Compound; Symmetry; Case; Method; Remark; Result
HfO₂(001) (monoclinic, clean surface); -; "surface Hf atom (bonded to 6 O and H; 1.2 Å below the adsorbate-free surface's top heavy atom) beside intact adsorbed SiH4, 0.95 nm⁻² coverage"; r2SCAN on r2SCAN+rVV10 geometries; "the surface is metastable, as it has a lower form; at best metastable, as a reacted form is lower; a bond of the surface opens"; "Bader atomic charge q(Hf) in the electronic ground state 2.60 e; Q_Bader of Hf (final state, incl. core-hole charge) 2.72 e"
Mo; Im-3m; cleavage through a sheet of Hf on Mo sites in the (100) plane, 2.52 Hf per nm² or 1 per 4 primitive cells of the plane, neutral cell, cut between atomic planes 1.58 Å apart, with Hf on the relaxed surface after cleaving; r²SCAN; r2SCAN probably overstates the clean faces' magnetism; "q_Bader(Hf) 0.92 e; shortest hafnium-molybdenum distance 2.829 Å; signed perpendicular distance Δz of Hf above the outermost atom of the host 0.33 Å"